DFT results

Formula & Symmetry & System & Theory & Remark & Result \\
\hline
HfSi$_{2}$ (hafnium silicide) & Cmcm, orthorhombic & O$_{\mathrm{i}}$-V$_{\mathrm{Hf}}$ & RPBE & not checked against measurements & formation energy above that of the most favorable O site, at the Hf-rich extreme where the formation energy of a native defect falls to zero 2.08 eV; formation energy above that of the most favorable O site, at the Si-rich extreme where the formation energy of a native defect falls to zero 0.00 eV; formation energy relative to the most stable O site, at the midpoint of the chemical potential range 0.79 eV \\
Ni2Si & Pnma & interstitial O next to a vacancy of Si & DFT (PBEsol) & not checked against measurements & formation energy above that of the most favorable O site, at the Ni-rich extreme where the formation energy of a native defect falls to zero 0.00 eV; formation energy above that of the most favorable O site, at the Si-rich extreme where the formation energy of a native defect falls to zero 2.90 eV; formation energy relative to the most stable O site, at the midpoint of the chemical potential range 1.27 eV \\